Computed values

According to LAK on r2SCAN geometries, an O atom (bonded to 3 In and 1 Ga; 3.60 Å from the defect) at interstitial H (charge -1; as a hydroxyl; nearest metals Ga at 2.4 Å, Zn at 2.7 Å, In at 2.7 Å, Ga at 2.9 Å and Ga at 3.0 Å) in glassy InGaZnO4 (remark: such values missed their lab check; a learned potential made the glass; metals trap two of the electrons, and in HSE06 such forms are almost never as stable as charge +1; includes a lasting rearrangement of the glass) has a ¹⁷O NMR quadrupolar coupling parameter C_Q of 2.64 MHz.